Computed values

Task: estimate the DFT (r2SCAN) result for a neutral In monovacancy (V$_\text{In}$) (site 2 of 2) in rhombohedral GeIn$_2$MgO$_6$ (No. 146) (40-atom cell).
Answer: net spin magnetisation per cell 3 μB and largest atomic spin magnetic moment 0.656 μB

Task: estimate the DFT (r2SCAN) result for monoclinic Cd$_2$Cs$_2$Cu$_2$S$_3$Se (No. 8).
Answer: calculated VBM–CBM gap 2.33 eV

Task: estimate the DFT (PBEsol) result for the (11$\bar{2}$0) facet of rhombohedral Be$_2$MgS$_5$Zn$_2$ (No. 160) (5.5 Å film).
Answer: surface energy 0.54 J m⁻²

Q: What does DFT (r2SCAN) give for a Sn-for-In substitution (Sn$_\text{In}$) (site 1 of 2) in monoclinic Ga$_2$In$_3$P$_2$Sb$_3$ (No. 5) (1 in 9)?
A: The lattice constant a is 13.67 Å, the b lattice parameter is 6.160 Å, the c lattice constant is 9.619 Å and the volumetric strain based on volume per atom is 1.113 %.

Q: What does WC give for MgZn2P2 (P-3m1) (remark: doubtful: it includes the strain energy of another functional's geometry)?
A: The ΔE$_f$ is -0.40 eV per atom.

Task: estimate the DFT-LDA result for the (11-20) surface of delta-Pd2Al3 (P-3m1) (4.2 Å film).
Answer: DOS near E$_F$ (about ±0.2 eV) 0.616 states/eV per atom

Task: estimate the DFT (r2SCAN) result for the (100) facet of tetragonal As$_2$CaRhRu (No. 119) (4.1 Å film).
Answer: E$_{vac}$ − E$_F$ 4.58 eV

Task: estimate the DFT (PBEsol) result for a Mn-for-Mo substitution (Mn$_\text{Mo}$) (14-fold site) in monoclinic Al$_3$Mo$_5$ (No. 15) (1 in 20).
Answer: lattice constant a 11.01 Å, b lattice parameter 9.848 Å, c lattice constant 4.912 Å, mean dopant-site bond length (CN = 14) 2.800 Å and volumetric strain based on volume per atom -1.023 %

Task: estimate the DFT (PBEsol) result for cubic InTi$_3$ (No. 223).
Answer: DOS near E$_F$ (about ±0.4 eV) 1.398 states/eV per atom

Q: What does DFT (r2SCAN) give for rhombohedral GeLu$_4$O$_{14}$Sn$_3$ (No. 166)?
A: The median optical excitation energy is 9.804 eV and the ΔE$_{mix}$ vs. Fd$\bar{3}$m Lu$_2$Sn$_2$O$_7$ and Fd$\bar{3}$m Lu$_2$Ge$_2$O$_7$ is 3.004 meV/atom.

Q: What does DFT (PBEsol) give for neutral Sn on the Au site (Sn$_\text{Au}$) (4-fold site) in orthorhombic Au$_3$Ba$_2$SnZn$_4$ (No. 21) (30-atom cell)?
A: The DOS near E$_F$ (about ±0.4 eV) is 0.497 states/eV per atom.

Task: estimate the DFT (PBEsol) result for W substituting for Mo (next to 2 Mo and 6 Ta) in TaMo2 (P-3m1) (1 in 24).
Answer: substitution energy 0.12 eV

Q: What does PET-OMAD-S (machine-learned potential) give for the neutral N self-interstitial (N$_\text{i}$) in trigonal Hf$_4$N$_6$TiZr (No. 143) (36-atom cell, from the pure elements)?
A: The ΔE$_f$ is 2.92 eV.

Q: What does DFT (PBEsol) give for tetragonal CuH$_2$K (No. 122)?
A: The static dielectric constant is 10.0.

Task: estimate the r2SCAN+SOC result for P substituting for Se (site 1 of 8) in Ta2WMoSe8 (P3m1) (1 in 24).
Answer: DOS near E$_F$ (about ±0.4 eV) 0.327 states/eV per atom

Q: What does BEEF-vdW give for the (110) facet of tetragonal AuTiZr$_2$ (No. 123) (8.8 Å film) (remark: doubtful: it includes the strain energy of another functional's geometry)?
A: The surface energy is 1.64 J m⁻².

Task: estimate the DFT (r2SCAN) result for S substituting for Se in a sheet of CrSeBr (1 in 12).
Answer: electron affinity (EA) 5.69 eV

Task: estimate the PBEsol+DMFT result for orthorhombic B$_2$Fe$_5$ (No. 65).
Answer: long-time d-shell moment in the paramagnet (maximum over sites) 2.012 μB and maximum instantaneous local moment of a d shell 2.467 μB

Task: estimate the DFT (PBEsol) result for the (010) facet of monoclinic CsFS$_2$Th (No. 11) (10.4 Å film).
Answer: calculated VBM–CBM gap 2.02 eV

Task: estimate the MACE-MPA-0 (machine-learned potential) result for monoclinic C$_{10}$Hf$_3$Ta$_4$TiV$_2$ (No. 6).
Answer: v$_t$ (polycrystal) 4.213 km s⁻¹ and Debye temperature from elastic constants 623.7 K

Task: estimate the HISS result for the (101) facet of tetragonal Co$_2$Ni$_4$Zr (No. 139) (7.3 Å film).
Answer: DOS near E$_F$ (about ±0.2 eV) 0.342 states/eV per atom, spin polarization P close to the Fermi level -0.66 % and largest atomic spin magnetic moment 2.386 μB

Q: What does PET-OMat-S (machine-learned potential) give for tetragonal FeMnSi$_2$Y (No. 119)?
A: The ΔE$_f$ is -0.67 eV per atom.

Q: What does SevenNet-l3i5 (machine-learned potential) give for Cu substituting for Pt (site 2 of 2) in D024 TiPt3 (P63/mmc) (1 in 24)?
A: The substitution energy is 0.75 eV.

Q: What does BLYP give for monoclinic Ag$_8$Al$_3$Ga$_3$ (No. 6)?
A: The DOS near E$_F$ (about ±0.4 eV) is 0.292 states/eV per atom.